Simulation summary

r2SCAN, from the Fermi surface gives ZrTeI in P3m1 a mean plasma frequency of 3.62 eV.

r2SCAN, from the Fermi surface gives NaCu4As2 in R-3m a mean plasma frequency of 4.17 eV.

r2SCAN, from the Fermi surface gives CsZr3Bi3Te in R-3m a mean plasma frequency of 1.88 eV.

r2SCAN+rVV10, from the Fermi surface predicts that NdPt2O4 in P42/mmc has a mean plasma frequency of 3.42 eV.